DFT results

When a (001) slab of β-tin(II) fluoride (space group P2_12_12_1, orthorhombic) (film thickness 16.3 Å) is calculated with DFT-PBEsol, the mean distance to the nearest neighbour is 2.076 Å, the distance between the film's outermost nuclei is 16.54 Å and the shortest distance between two atoms is 2.070 Å.
We ran DFT (LDA) on a (010) slab of K2PtS2 (space group Immm, orthorhombic) (film thickness 6.9 Å) and found that its mean distance to the nearest neighbour is 2.578 Å, its distance between the film's outermost nuclei is 5.742 Å and its shortest distance between two atoms is 2.348 Å.
When a (010) slab of Mo2NbTi (space group Imm2, orthorhombic) (film thickness 8.8 Å) is calculated with DFT-PBEsol, the mean distance to the nearest neighbour is 2.619 Å, the distance between the film's outermost nuclei is 6.574 Å and the shortest distance between two atoms is 2.580 Å.
We ran DFT-PBEsol on a (100) slab of CNTi4 (space group I-4m2, tetragonal) (film thickness 8.3 Å) and found that its mean distance to the nearest neighbour is 2.035 Å, its distance between the film's outermost nuclei is 6.475 Å and its shortest distance between two atoms is 1.994 Å.
When a (001) slab of silver(I) carbonate (space group P2_1/m, monoclinic) (film thickness 4.9 Å) is calculated with DFT-r2SCAN, the mean distance to the nearest neighbour is 1.557 Å, the distance between the film's outermost nuclei is 3.380 Å and the shortest distance between two atoms is 1.270 Å.
We ran DFT-PBEsol on a 2D slab of copper(II) oxide and found that its mean distance to the nearest neighbour is 1.932 Å, its height between the outermost atoms is 0.518 Å and its mean distance from Cu to its 4 nearest neighbours is 1.932 Å.
We ran DFT-PBE on the (10-10) surface of CdS (space group P63mc) (3.6 Å film) and found that its mean distance to the nearest neighbour is 2.467 Å, its distance between the film's outermost nuclei is 2.321 Å and its shortest distance between two atoms is 2.466 Å.
When a (100) slab of rhodium ditelluride (space group Pnnm, orthorhombic) (film thickness 8.1 Å) is calculated with DFT-PBEsol, the mean distance to the nearest neighbour is 2.549 Å, the distance between the film's outermost nuclei is 7.555 Å and the shortest distance between two atoms is 2.507 Å.
When a (11-20) slab of AlInO3 (space group R3c, rhombohedral) (film thickness 7.8 Å) is calculated with DFT-PBE, the mean distance to the nearest neighbour is 1.914 Å, the distance between the film's outermost nuclei is 7.104 Å and the shortest distance between two atoms is 1.811 Å.
When the (11-20) surface of GaAl4P5 (space group R3m) (3.9 Å film) is calculated with DFT-PBE, the mean distance to the nearest neighbour is 2.302 Å, the distance between the film's outermost nuclei is 2.322 Å and the shortest distance between two atoms is 2.300 Å.
When the (100) surface of In4GaAs5 (space group Imm2) (8.6 Å film) is calculated with DFT-PBE, the mean distance to the nearest neighbour is 2.591 Å, the distance between the film's outermost nuclei is 7.174 Å and the shortest distance between two atoms is 2.467 Å.
We ran DFT-PBE on a (110) slab of rock salt zirconium mononitride (film thickness 11.4 Å) and found that its mean distance to the nearest neighbour is 2.222 Å, its distance between the film's outermost nuclei is 9.549 Å and its shortest distance between two atoms is 2.167 Å.
When the (110) surface of monoclinic GaAlO3 (space group C2/m) (5.8 Å film) is calculated with DFT-PBEsol, the mean distance to the nearest neighbour is 1.802 Å, the distance between the film's outermost nuclei is 4.934 Å and the shortest distance between two atoms is 1.773 Å.
We ran DFT-PBE on a (11-20) slab of L11 CuPt (space group R-3m, rhombohedral) (film thickness 5.5 Å) and found that its mean distance to the nearest neighbour is 2.594 Å, its distance between the film's outermost nuclei is 4.009 Å and its shortest distance between two atoms is 2.575 Å.
When a (001) slab of columbite-type stannic oxide (film thickness 7.9 Å) is calculated with DFT-r2SCAN, the mean distance to the nearest neighbour is 2.013 Å, the distance between the film's outermost nuclei is 7.044 Å and the shortest distance between two atoms is 1.967 Å.
When a (11-20) slab of Al3As2Sb (space group P3m1, trigonal) (film thickness 8.3 Å) is calculated with DFT-PBEsol, the mean distance to the nearest neighbour is 2.479 Å, the distance between the film's outermost nuclei is 7.257 Å and the shortest distance between two atoms is 2.432 Å.
When the (010) surface of Ta2NbTe6 (space group Cm) (3.6 Å film) is calculated with DFT-PBE, the mean distance to the nearest neighbour is 2.686 Å, the distance between the film's outermost nuclei is 3.010 Å and the shortest distance between two atoms is 2.683 Å.
We ran DFT-PBEsol on a (110)-oriented film of barium sulphide (~11 Å thick, outermost Ba replaced by Ca) and found that its mean distance to the nearest neighbour is 2.938 Å, its height between the outermost atoms is 8.564 Å and its distance from a replaced site to the nearest atom of the rest of the film is 2.773 Å.
When a sheet of Ni2SSe (space group P4mm) (1 layer) is calculated with rev-vdW-DF2, the mean distance to the nearest neighbour is 2.235 Å, the height between the outermost atoms is 2.515 Å and the lattice constant a is 3.775 Å.
We ran DFT-r2SCAN on a (11-20) slab of ordered CdS0.5Se0.5 (space group R-3m, rhombohedral) (film thickness 7.8 Å) and found that its mean distance to the nearest neighbour is 2.589 Å, its distance between the film's outermost nuclei is 6.375 Å and its shortest distance between two atoms is 2.552 Å.
When a (010) slab of AlCu3 (space group P2_1/m, monoclinic) (film thickness 4.0 Å) is calculated with DFT-PBEsol, the mean distance to the nearest neighbour is 2.459 Å, the distance between the film's outermost nuclei is 2.887 Å and the shortest distance between two atoms is 2.449 Å.
When the (110) surface of L10 PtPd (space group P4/mmm) (13.6 Å film) is calculated with DFT-PBEsol, the mean distance to the nearest neighbour is 2.719 Å, the distance between the film's outermost nuclei is 11.79 Å and the shortest distance between two atoms is 2.677 Å.
We ran DFT-PBEsol on a (010) slab of Ag2Al5Cu2Ni (space group Cm, monoclinic) (film thickness 6.1 Å) and found that its mean distance to the nearest neighbour is 2.497 Å, its distance between the film's outermost nuclei is 4.389 Å and its shortest distance between two atoms is 2.400 Å.
We ran DFT-PBE on a (010) slab of AlGaIn2Sb4 (space group Cm, monoclinic) (film thickness 11.4 Å) and found that its mean distance to the nearest neighbour is 2.733 Å, its distance between the film's outermost nuclei is 9.795 Å and its shortest distance between two atoms is 2.663 Å.
When the (11-20) surface of CdZn3S4 (space group P3m1) (5.9 Å film) is calculated with DFT-PBE, the mean distance to the nearest neighbour is 2.323 Å, the distance between the film's outermost nuclei is 4.535 Å and the shortest distance between two atoms is 2.266 Å.
We ran PBE+D3(BJ) on a 2D slab of S4SnV (space group C2/m, monoclinic) (1 monolayer) and found that its mean distance to the nearest neighbour is 2.415 Å, its height between the outermost atoms is 2.893 Å, its lattice constant a is 3.432 Å and its lattice constant b is 6.228 Å.
We ran DFT-PBEsol on a (110) slab of antifluorite magnesium stannide (film thickness 11.9 Å) and found that its mean distance to the nearest neighbour is 2.887 Å, its distance between the film's outermost nuclei is 9.895 Å and its shortest distance between two atoms is 2.853 Å.
We ran DFT-PBE on a (110) slab of AuMn2Ni (space group P4/mmm, tetragonal) (film thickness 4.2 Å) and found that its mean distance to the nearest neighbour is 2.514 Å, its distance between the film's outermost nuclei is 2.143 Å and its shortest distance between two atoms is 2.420 Å.
When a (11-20) slab of iron palladium (space group R-3m, rhombohedral) (film thickness 4.1 Å) is calculated with DFT-PBE, the mean distance to the nearest neighbour is 2.531 Å, the distance between the film's outermost nuclei is 2.711 Å and the shortest distance between two atoms is 2.311 Å.
When a (111)-oriented film of gold (~9 Å thick, outermost Au replaced by Fe) is calculated with DFT-PBE, the mean distance to the nearest neighbour is 2.651 Å, the height between the outermost atoms is 6.029 Å and the distance from a replaced site to the nearest atom of the rest of the film is 2.591 Å.
We ran DFT-PBEsol on the (0001) surface of Mg2Pt3O8 (space group R-3m) (9.7 Å film) and found that its mean distance to the nearest neighbour is 2.012 Å, its distance between the film's outermost nuclei is 7.074 Å and its shortest distance between two atoms is 1.946 Å.
We ran PBE+D3(BJ) on a sheet of TaNbS2Se2 (space group Cm) (2 layers) and found that its mean distance to the nearest neighbour is 2.501 Å, its height between the outermost atoms is 9.482 Å and its mean spacing of the layers is 6.130 Å.